Computed values

formula & functional & remark & base-10 logarithm of the high-pressure limiting rate constant (in s⁻¹) at 200 °C & base-10 logarithm of the high-pressure limiting rate constant (in s⁻¹) at 300 °C & base-10 logarithm of the high-pressure limiting rate constant (in s⁻¹) at 400 °C \\
\hline
the gas-phase reaction GaH2(OtBu) → GaH2(OH) + Me2C=CH2 & transition-state theory on ωB97M(2)//PBE0-D3(BJ) & not checked against measurements & -13.7 & -8.8 & -5.4 \\
gas-phase reaction SnCl3(OEt) → SnCl3(OH) + C2H4 & transition-state theory on PBE0-D3(BJ) & not checked against measurements & -12.2 & -7.5 & -4.2 \\
gas-phase reaction SiH3(NiPr2) → SiH3(NHiPr) + propene & transition-state theory on ωB97M(2)//PBE0-D3(BJ) & not checked against measurements & -18.8 & -13.1 & -9.1 \\
gas-phase reaction SnH3(tBu) → SnH2 + isobutane & transition-state theory on ωB97M-V//PBE0-D3(BJ) & not checked against measurements; unsure, as CCSD(T) disagrees & -11.8 & -7.3 & -4.2 \\
gas-phase reaction InMe2(StBu) → InMe2(SH) + Me2C=CH2 & transition-state theory on r²SCAN-D4//PBE0-D3(BJ) & not checked against measurements & -7.9 & -3.9 & -1.1 \\
the gas-phase reaction In(OiPr) → InH + Me2CO & transition-state theory on r²SCAN-D4//ωB97M-V & not checked against measurements; the saddle lies below the separated products & 0.3 & 2.9 & 4.4 \\
gas-phase reaction AsH2(SMe) → AsH + MeSH & transition-state theory on r²SCAN-D4//PBE0-D3(BJ) & not checked against measurements; the products need a change of spin & -5.7 & -2.3 & 0.1 \\
gas-phase reaction MoHCl3 → MoCl2 + HCl & transition-state theory on ωB97M(2)//PBE0-D3(BJ) & not checked against measurements; the products need a change of spin & -13.8 & -8.8 & -5.3 \\
the gas-phase reaction TiCp2Et2 → TiCp2HEt + C2H4 & transition-state theory on r²SCAN-D4//PBE0-D3(BJ) & not checked against measurements & -1.6 & 0.9 & 2.7 \\
gas-phase reaction Si(nPr)(OMe)3 → SiH(OMe)3 + propene & transition-state theory on CCSD(T)//PBE0-D3(BJ) & not checked against measurements & -24.3 & -17.8 & -13.2 \\
gas-phase reaction Sb(NMe2)3 → SbH(NMe2)2 + MeN=CH2 & transition-state theory on r²SCAN-D4//PBE0-D3(BJ) & not checked against measurements & -9.4 & -5.4 & -2.5 \\
the gas-phase reaction GeCl3(NEt2) → GeCl3(NHEt) + C2H4 & transition-state theory on CCSD(T)//PBE0-D3(BJ) & not checked against measurements & -20.0 & -14.1 & -10.0 \\
gas-phase reaction SnMe3(NHiPr) → SnHMe3 + HN=CMe2 & transition-state theory on ωB97M-V//PBE0-D3(BJ) & not checked against measurements & -13.3 & -8.6 & -5.3 \\
the gas-phase reaction GeH3(NEt2) → GeH2 + HNEt2 & transition-state theory on ωB97M(2)//PBE0-D3(BJ) & not checked against measurements & -10.9 & -6.6 & -3.6 \\
gas-phase reaction Mg(NMe2)2 → MgH(NMe2) + MeN=CH2 & transition-state theory on r²SCAN-D4//PBE0-D3(BJ) & not checked against measurements; the saddle lies below the separated products & 1.9 & 4.0 & 5.4 \\
gas-phase reaction Sn(iPr)4 → SnH(iPr)3 + propene & transition-state theory on CCSD(T)//PBE0-D3(BJ) & not checked against measurements & -21.8 & -15.6 & -11.2 \\